Relaxed structures from a DFT study of the reaction Si3H8* → SiH3SiH2SiH2* + H* on Si-terminated NiSi2(111) precovered with 5.2 CH2CHCH2 per nm²

They can include metastable forms and reference structures, such as a clean host or a free molecule. Learned potentials proposed many of the starting structures, and made any amorphous part.

A slab (C18H30Ni36Si72), relaxed in rev-vdW-DF2 with the first 54 atoms held:
156
Lattice="11.5344 0 0 -5.7672 9.9891 0 0 0 30" pbc="T T F"
Si 0 2.22 6
Si 3.845 2.22 6
Si 7.69 2.22 6
Si -1.922 5.55 6
Si 1.922 5.55 6
Si 5.767 5.55 6
Si -3.845 8.879 6
Si 0 8.879 6
Si 3.845 8.879 6
Ni 1.922 1.11 6.785
Ni 5.767 1.11 6.785
Ni 9.612 1.11 6.785
Ni 0 4.44 6.785
Ni 3.845 4.44 6.785
Ni 7.69 4.44 6.785
Ni -1.922 7.769 6.785
Ni 1.922 7.769 6.785
Ni 5.767 7.769 6.785
Si 0 0 7.57
Si 3.845 0 7.57
Si 7.69 0 7.57
Si -1.922 3.33 7.57
Si 1.922 3.33 7.57
Si 5.767 3.33 7.57
Si -3.845 6.659 7.57
Si 0 6.659 7.57
Si 3.845 6.659 7.57
Si 1.922 1.11 9.139
Si 5.767 1.11 9.139
Si 9.612 1.11 9.139
Si 0 4.44 9.139
Si 3.845 4.44 9.139
Si 7.69 4.44 9.139
Si -1.922 7.769 9.139
Si 1.922 7.769 9.139
Si 5.767 7.769 9.139
Ni 0 0 9.924
Ni 3.845 0 9.924
Ni 7.69 0 9.924
Ni -1.922 3.33 9.924
Ni 1.922 3.33 9.924
Ni 5.767 3.33 9.924
Ni -3.845 6.659 9.924
Ni 0 6.659 9.924
Ni 3.845 6.659 9.924
Si 0 2.22 10.709
Si 3.845 2.22 10.709
Si 7.69 2.22 10.709
Si -1.922 5.55 10.709
Si 1.922 5.55 10.709
Si 5.767 5.55 10.709
Si -3.845 8.879 10.709
Si 0 8.879 10.709
Si 3.845 8.879 10.709
Si 3.879 -0.001 12.297
Si -1.905 3.321 12.285
Si 1.964 3.318 12.287
Si 5.788 3.325 12.297
Si 3.866 6.646 12.288
Si -3.84 6.683 12.29
Si 0.019 6.661 12.286
Si -5.73 9.969 12.297
Si 1.958 9.959 12.299
Ni 0.032 2.215 13.015
Ni 7.717 2.191 13.048
Ni 1.941 5.534 13.007
Ni -1.926 5.564 13.004
Ni 5.779 5.56 13.046
Ni 0.026 8.868 13.025
Ni 3.884 2.221 13.05
Ni 3.899 8.845 13.063
Ni -3.798 8.889 13.069
Si 7.686 4.434 13.72
Si 1.955 1.121 13.809
Si 5.787 1.075 13.821
Si 9.653 1.078 13.783
Si 0.014 4.448 13.759
Si 1.943 7.755 13.82
Si 3.852 4.452 13.856
Si -1.872 7.776 13.883
Si 5.83 7.753 13.91
Si 0.059 2.282 15.442
Si -1.951 5.515 15.365
Si 1.9 5.575 15.436
Si 7.715 2.131 15.491
Si 3.907 2.227 15.512
Si 5.758 5.565 15.546
Si 3.987 8.846 15.525
Si -3.724 8.912 15.516
Si 0.078 8.788 15.571
Ni 7.677 4.356 15.935
Ni 9.709 1.115 16.016
Ni -0.04 4.487 15.998
Ni 5.792 1.042 16.061
Ni 1.967 1.174 16.061
Ni 3.86 4.451 16.108
Ni 2.072 7.773 16.052
Ni -1.834 7.691 16.169
Ni 5.958 7.776 16.215
Si -1.919 3.324 16.819
Si 0.068 0.079 16.873
Si 5.762 3.305 16.898
Si 1.892 3.416 16.906
Si -3.735 6.518 16.872
Si 2.009 9.958 16.915
Si -1.887 9.966 16.966
Si 3.223 6.195 17.514
Si -0.666 6.126 17.602
C 5.581 7.897 18.265
C 4.194 7.434 18.62
C 5.915 9.341 18.635
H 7.858 1.516 18.732
C -1.978 3.797 18.674
C 1.731 3.98 18.733
C -3.372 6.005 18.685
H 6.293 7.224 18.743
H 3.496 8.28 18.679
C 8.073 0.438 18.785
C 5.961 3.209 18.827
C -2.001 5.328 18.806
C 1.971 5.501 18.825
H 1.094 7.478 18.779
C 3.683 0.273 18.882
C 0.748 6.436 18.87
H 9.15 0.352 18.986
H 7.03 3.426 18.959
H -4.58 9.424 18.979
H 2.732 0.801 19.06
H 4.473 1.012 19.087
H 5.824 2.164 19.136
H -1.05 3.393 19.113
H 7.352 5.399 19.113
H 8.741 3.309 19.231
H 0.763 3.669 19.156
H 2.517 3.457 19.3
H -3.34 6.945 19.259
H 5.181 5.176 19.439
H 5.26 9.793 19.399
H -1.135 8.381 19.547
H 4.203 6.996 19.639
C 5.177 4.115 19.705
H -1.617 5.574 19.814
H 2.521 5.67 19.771
C -1.933 9.091 19.793
H 0.418 9.884 19.779
H 0.253 6.369 19.86
C 1.504 9.812 19.873
C 4.513 3.726 20.8
C -2.687 8.855 20.874
C 2.002 9.206 20.956
H 4.487 2.677 21.111
H 3.079 9.1 21.112
H -3.5 9.525 21.165
H 3.975 4.441 21.424
H -2.514 7.982 21.506
H 1.346 8.79 21.723
